Simulation summary

Compound & Space group & Case & Functional & Remark & Result \\
\hline
Sb2Te5 & C2/m & - & r2SCAN+D3(BJ) & - & mean electron mass 0.16 electron masses \\
Fe3PtNi3 & I4mm & (100) surface, 6.4 Å film & r2SCAN+rVV10 & doubtful: the cell's symmetry or starting geometry may have kept it from a lower structure & work function 4.39 eV \\
HfVO$_{4}$ & No. 13 & (010)-oriented surface, 5.1 Å thick film & HSE06 & - & theoretical band gap 2.64 eV \\
beta-Al2TiO5 & Cmcm & Ni substituting for Al, 25% Ni & PBEsol & - & net spin moment of the cell 1 μB; largest spin moment on one atom 0.721 μB \\